BaYZn2Ge2 in P63/mmc, Al substituting for Zn, 1 in 12 by PBEsol → substitution energy E_sub 0.04 eV
Hf2MnFeIr2Al2 in P-4m2, vanadium atom occupying a manganese lattice site, 1 in every 4 substituted by r2SCAN → substitution energy E_sub -0.37 eV